According to MACE-MPA-0 (machine-learned potential), Ni<sub>3</sub>Ag<sub>6</sub>In<sub>2</sub> intermetallic [C2/m] has a formation energy of 0.1 eV per atom.

According to MS1, scandium manganese sulfide (ScMnS<sub>3</sub>) [Pnma] has a net magnetic moment of 0.8 μB per atom.

According to TPSSh, LiHg2AlSe4 [I-4] has a volume of 26 Å³ per atom.

At the r²SCAN level, In<sub>3</sub>GaAs<sub>3</sub>Bi [Cm] shows a mean distance from the Bi site to its 4 nearest neighbours of 2.801 Å.

At the r2SCAN-L level, Ca3IrO6 [Fm-3m] (remark: doubtful: the run may have ended in a false, metastable or unconverged electronic or spin state) shows a density of states within about 0.2 eV of the Fermi level of 0.710 states/eV per atom and a largest spin moment on one atom of 0.000 μB.

At the GGA-PBEsol level, BaCF [C2/m] (sheared by +3% between the [100] and [010] axes) shows an energy relative to the unstrained cell of 1.336 meV/atom and a shear stress of 0.652 GPa.

According to HSE, Ni3N [P6322] (+1% uniaxial strain along [1-100]) has a density of states within about 0.2 eV of the Fermi level of 0.327 states/eV per atom.

At the r²SCAN level, C<sub>18</sub>H<sub>8</sub>N<sub>4</sub>O<sub>2</sub> [C2/m] (remark: doubtful) shows a mean electron effective mass of 1.45 electron masses.

At the AM05 level, CdCu<sub>2</sub>GeSe<sub>2</sub>Te<sub>2</sub> [P1] (P1 configuration, 50% heteroatomic pairs) shows a density of states within about 0.4 eV of the Fermi level of 0.343 states/eV per atom.

At the GGA-PBEsol level, HgSb<sub>2</sub>SeSCl<sub>2</sub> [Cm] (biaxially strained by -1% in the (100) plane) shows an energy relative to the unstrained cell of 0.813 meV/atom and a mean in-plane stress, positive in tension of -0.372 GPa.

At the r²SCAN level, CsHfI3 [P63/mmc] shows a formation energy of -1.2 eV per atom.

At the LC-ωPBE level, francium silver copper sulfide (FrAgCu<sub>2</sub>S<sub>2</sub>) [C2/c] (ordered, space group C2/c) (remark: doubtful: it includes the strain energy of another functional's geometry) shows an energy relative to the C2/m order with 67% unlike pairs of 0.301 meV/atom.

According to HSEsol+SOC, SrSiCl6 [Fm-3m] (on the lattice of BaSiCl6) (remark: doubtful) has a hole mass (harmonic mean over directions) of 2.576 m_e.

According to r²SCAN, Mg<sub>2</sub>Cd<sub>3</sub>Se<sub>4</sub>Te [Imm2] has a density of 4.760 g/cm³, a mean distance to the nearest neighbour of 2.628 Å, a lattice constant a of 4.350 Å, a lattice constant b of 21.76 Å, a lattice constant c of 6.113 Å and a mean distance from the Mg site to its 4 nearest neighbours of 2.592 Å.

At the TPSS level, HgZn<sub>7</sub>Se<sub>7</sub>Te [P3m1] shows a calculated smallest direct gap of 0.351 eV.

Experimentally, unstrained WS2 (3R, R3m) has a smallest direct gap of 2.06 eV (77 K, A exciton transition energy, exciton binding not added). At the r2SCAN+D3(BJ) level, 3R-WS<sub>2</sub> [R3m] (+1.5% uniaxial deformation along [1-100], cell otherwise fixed) shows a calculated smallest direct gap of 1.855 eV.